DFT results

* NiOsAl2 (space group I4/mmm): r²SCAN energy released upon reaction with solid Mg 0.14 eV atom⁻¹